alpha-quartz SiO₂, C incorporated on the Si sublattice, charge +1, spin 1/2, about C1 symmetry, nucleus: Si with 4 O at 1.61 to 1.62 Å, 3.49 Å from the atom with the most spin | r²SCAN on HSE06 geometries | Voronoi spin population of the atom: 0.000 electrons
InGaZnO4 (P2/m), Rh on Ga's site, Ga and Zn ordered in rows, charge +1, spin 1/2, about Cs symmetry, nucleus: Ga with 4 O at 1.88 to 1.91 Å, 3.15 Å from the atom with the most spin | HSE06 | Voronoi spin population of the atom: -0.001 electrons